r²SCAN+rVV10 run on PtSnTe (Pca21) finished: formation energy per atom = -0.58 eV per atom
phonons alone in r²SCAN, at 300 K run on Ti3BeB4C (Amm2) finished: r2SCAN electron mean free path at 300 K = 27.9 nm
r2SCAN run on ScAl7P8 (P-4m2), (100) face finished: specific surface energy = 1.00 J/m2
r2SCAN run on NaCoPtO4 (P4122) finished: B0 = 156 GPa
r2SCAN run on LaNi2As2 (I4/mmm) finished: formation energy per atom = -0.90 eV per atom
r²SCAN+rVV10 run on MgSi2P2Cl2 (R-3m), temperature: 300 finished: vdW-corrected r2SCAN phonon thermal conductivity κph in the direction of best heat conduction at 300 K = 42.5 W/mK, direction-averaged phonon thermal conductivity of the isotopically pure crystal at 300 K from the Boltzmann transport equation with r2SCAN = 29.55 W/mK, phonon MFP at 50% of cumulative κL at 300 K from the Boltzmann transport equation with r2SCAN = 99.2 nm, lattice thermal conductivity along the a axis at 300 K from the Boltzmann transport equation with r2SCAN = 42.55 W/mK, r2SCAN lattice thermal conductivity κL in the b direction at 300 K from the phonon Boltzmann equation = 42.55 W/mK, lattice thermal conductivity along the c axis at 300 K (BTE, r2SCAN) = 1.23 W/mK
r2SCAN run on Sc2Mg14N3 (P-3m1) finished: volume per atom = 19.1 A^3/atom
HSE06 run on Li3Cu3In6Sn2S14 (P1) finished: calculated minimum direct band gap = 2.01 eV
r2SCAN run on TiTaCNBr2 (Pmm2) finished: formation energy per atom = -1.07 eV per atom
r²SCAN+rVV10 run on Sr4Sb2Se (I-42d) finished: volumetric mass density = 4.76 g/cm³, energy above the lowest-energy combination of other phases = 9 meV atom⁻¹, cohesive energy = 3.87 eV per atom
r²SCAN+rVV10 run on chalcopyrite BeSnN2 (remark: with spin-orbit coupling) finished: energy above the lowest-energy combination of other phases = 43 meV atom⁻¹
r²SCAN+rVV10 run on MgSi5P2 (P-4m2) finished: magnetization M = 0.00 μB/atom
r2SCAN run on Si3C4 (Pna21) finished: hydrostatic piezoelectric strain constant = 0.3 pC/N, lowest eigenvalue of the piezoelectric strain tensor d_3jk (field along polar axis 3) = -0.9 pC/N, maximum shear piezoelectric coefficient = 7.8 pC/N, k²_max (thickness-shear mode) = 2.0 %
HSE06 run on Sr2SnGeO6 (I4/m) finished: magnetization M = 0.00 μB/atom
HSE06 run on lithium niobite (R3m), temperature: 300 finished: phonon thermal conductivity along c at 300 K from Boltzmann transport calculations with the HSE06 hybrid functional = 5.63 W/mK
r2SCAN run on Y3CCl3 (I4132) finished: bandwidth of hyperbolic dispersion = 0.00 eV, CIELAB chroma = 13, color coordinate L* = 54, color coordinate a* = 4, CIELAB yellow-blue coordinate b* = 12, minimum ħω_p over polarizations = 2.02 eV